DFT results

When In2SnSiO7 in Cm is calculated with PBEsol, the volume is 13.3 Å³/atom.
We ran PBE on Ba2ZrTiO6 in Fm-3m (at 10 GPa) (remark: doubtful) and found that its static permittivity is 66.3.
We ran PET-MAD-S 1.6+D3(BJ) (machine-learned potential) on β-bismuth(I) iodide (+3.6% (100) biaxial strain) and found that its energy relative to the unstrained cell is 8.162 meV/atom and its mean in-plane stress, positive in tension is 0.852 GPa.
When Cd4HgTe5 in Imm2 is calculated with PBEsol, the energy of formation is -0.33 eV/atom.